First-principles data

GGA-PBEsol predicts that hexagonal Au2Ta4N3 (space group P63/mmc, no. 194) (rich: N) has a surface energy of the lowest termination of the easiest face at the N-rich limit of 0.90 J/m² and a work function of the lowest termination of the easiest face at the N-rich limit of 4.88 eV.